DFT results

PBEsol gives a (100) superlattice of rutile TiO2 and ZrO2 (5 and 1 cation planes in turn, stress-free, space group P2, the ideal rutile cell's axes) (remark: the same calculation in PBEsol on the r2SCAN+rVV10 structure missed its lab check; the rutile cell can't hold a distortion that may lower it) an ε_∞ along a of 6.77, a relative permittivity at optical frequencies for E ∥ b of 6.82 and an ε_∞ (E ∥ c) of 7.67.

r2SCAN gives an In atom (with a share of the trapped electrons; neighbours O at 2.14, 2.16, 2.28 and 2.58 Å; nearest metal Zn at 2.55 Å; 3.28 Å from the defect) at interstitial H (charge -1; as a hydroxyl; nearest metals Zn at 2.5 Å, Ga at 2.6 Å, Ga at 2.6 Å, Zn at 2.7 Å and In at 3.0 Å) in InGaZnO₄ in the amorphous state (remark: not checked against measurements; a learned potential made the glass; it may ionize in a larger cell; metals trap two of the electrons, and in HSE06 such forms are almost never as stable as charge +1; includes a lasting rearrangement of the glass; without the cell's charged background, about 0.2 eV higher per unit of positive charge; with the core hole its sign may differ) an initial-state contribution to the In 1s binding energy shift from the average over In atoms in the defect-free film of -0.01 eV and an initial-state indium 1s core-electron binding energy minus that of the same atom without the defect of 0.14 eV.